Calculated properties

Formula	Case	Method	Ionization potential [eV]
ZnF2	(001) slab, thickness ≈ 8 Å, Mg substituted for the outermost Zn	PBEsol	7.05
matlockite (PbFCl)	(100) facet, 4.0 Å thin film	PBE	7.23